DFT results

PBEsol predicts that the (110) surface of FeCo5Al4 in P4/mmm (4.0 Å film) has an electronic density of states near the Fermi level (within about 0.2 eV) of 1.307 states/eV per atom, a spin polarisation near the Fermi level of -52.46 % and a largest on-site spin moment of 2.712 Bohr magnetons.
r2SCAN+SOC predicts that the TiNb$_{2}$Ru$_{3}$(11$\bar{2}$0) surface in #164 (4.4 Å thick film) has an electronic density of states near the Fermi level (within about 0.2 eV) of 0.785 states/eV per atom.
HSE12s gives Y5GaAl4 in P4/mmm an electronic density of states near the Fermi level (within about 0.2 eV) of 0.319 states/eV per atom.
vdW-DF2 gives Ca$_{2}$La$_{3}$Ir$_{2}$ in #12 an electronic density of states near the Fermi level (within about 0.2 eV) of 0.798 states/eV per atom.
vdW-DF predicts that the IrCo$_{2}$Ga(110) surface in #216 (4.1 Å thick film) has an electronic density of states near the Fermi level (within about 0.2 eV) of 1.296 states/eV per atom and a largest on-site spin moment of 1.882 Bohr magnetons.
HSE06 predicts that the Ti$_{2}$WCu$_{4}$Al(001) surface in #11 (11.3 Å thick film) has an electronic density of states near the Fermi level (within about 0.2 eV) of 0.478 states/eV per atom.
r2SCAN gives the (11-20) surface of Co3NiCu3 in R3m (6.2 Å film) an electronic density of states near the Fermi level (within about 0.2 eV) of 0.651 states/eV per atom, a spin polarisation near the Fermi level of -57.82 % and a largest on-site spin moment of 2.128 Bohr magnetons.
rev-vdW-DF2 predicts that the AlBiS$_{2}$(001) surface in #13 (11.8 Å thick film) has an electronic density of states near the Fermi level (within about 0.2 eV) of 0.159 states/eV per atom.
PBEsol gives Ba3Ca in P4/mmm an electronic density of states near the Fermi level (within about 0.2 eV) of 1.461 states/eV per atom.
HSE06 predicts that the PdAl$_{2}$(110) surface in #225 (6.2 Å thick film) (remark: doubtful) has an electronic density of states near the Fermi level (within about 0.2 eV) of 0.559 states/eV per atom.
LDA gives the Ni$_{3}$CuAl$_{2}$(110) surface in #123 (8.2 Å thick film) an electronic density of states near the Fermi level (within about 0.2 eV) of 0.510 states/eV per atom.
HISS gives the (001) surface of Ag4SnSe5 in I4/m (10.9 Å film) an electronic density of states near the Fermi level (within about 0.2 eV) of 0.344 states/eV per atom.
r2SCAN+D4+SOC predicts that the La$_{6}$NSe$_{3}$S$_{2}$(010) surface in #12 (12.3 Å thick film) has an electronic density of states near the Fermi level (within about 0.2 eV) of 0.507 states/eV per atom.
HSE12s predicts that the SrGaSi(11$\bar{2}$0) surface in #187 (16.6 Å thick film) has an electronic density of states near the Fermi level (within about 0.2 eV) of 0.268 states/eV per atom.
r2SCAN+rVV10 predicts that the Ni$_{2}$AuCuSn$_{4}$(10$\bar{1}$0) surface in #164 (10.5 Å thick film) has an electronic density of states near the Fermi level (within about 0.2 eV) of 0.528 states/eV per atom.
r2SCAN predicts that the PdAu$_{2}$(11$\bar{2}$0) surface in #166 (7.1 Å thick film) (remark: doubtful) has an electronic density of states near the Fermi level (within about 0.2 eV) of 0.512 states/eV per atom.
r2SCAN+rVV10 gives the NiCu$_{2}$Sn$_{4}$(001) surface in #12 (5.1 Å thick film) (remark: doubtful) an electronic density of states near the Fermi level (within about 0.2 eV) of 0.327 states/eV per atom.
r2SCAN predicts that a (010)-oriented slab of Fe$_{2}$Zr$_{3}$Si$_{4}$ (~8 Å thick, indexed on the ordered crystal's axes, outermost Fe replaced by Mn) has an electronic density of states near the Fermi level (within about 0.2 eV) of 0.481 states/eV per atom, a spin polarisation near the Fermi level of -2.69 % and a largest on-site spin moment of 3.831 Bohr magnetons.
HSE06 gives the ScZr$_{4}$N$_{5}$(110) surface in #87 (20.3 Å thick film) an electronic density of states near the Fermi level (within about 0.2 eV) of 0.232 states/eV per atom.
PBEsol predicts that the SrZn$_{3}$(100) surface in #59 (10.7 Å thick film) has an electronic density of states near the Fermi level (within about 0.2 eV) of 0.490 states/eV per atom.
r2SCAN gives Ni2AuSn2 in P3m1 an electronic density of states near the Fermi level (within about 0.2 eV) of 0.378 states/eV per atom.
r2SCAN gives the (10-11) surface of Co2Pd3 in R-3m (9.2 Å film) an electronic density of states near the Fermi level (within about 0.2 eV) of 1.011 states/eV per atom, a spin polarisation near the Fermi level of -65.56 % and a largest on-site spin moment of 2.163 Bohr magnetons.
r2SCAN gives the La$_{2}$ZnSi(010) surface in #11 (8.2 Å thick film) an electronic density of states near the Fermi level (within about 0.2 eV) of 0.936 states/eV per atom.
r2SCAN predicts that Ag$_{3}$Cu$_{2}$ in #123 has an electronic density of states near the Fermi level (within about 0.2 eV) of 0.281 states/eV per atom.